We ran r2SCAN on CdZnSeS (P3m1) and found that its ordinary refractive index is 2.414 and its refractive index for polarisation parallel to the c-axis is 2.441.

We ran r2SCAN on wurtzite CdSe (P63mc) and found that its ordinary refractive index is 2.517 and its refractive index for polarisation parallel to the c-axis is 2.536. Measurements on it find a refractive index of 2.5 (wurtzite, at 1400 nm, in the basal plane, 300 K) and a refractive index of 2.5677 (hexagonal, at 1013.9 nm, along c).

We ran r2SCAN on B3 Ca4 La1 O10 (Cm, monoclinic) and found that its n for E ∥ (θ = 26° from z, φ = 180° from x) is 1.728, its n$_b$ is 1.750 and its n for E ∥ (θ = 64° from z, φ = 0° from x) is 1.762.

When GeS (Imm2) is calculated with r2SCAN and r2SCAN+rVV10, the refractive index for light polarized along the a axis is 2.950, the n$_b$ is 2.592 and the refractive index for polarisation parallel to the c-axis is 2.961. In experiments on GeS (Pnma), the refractive index is 3.267 (at 589 nm).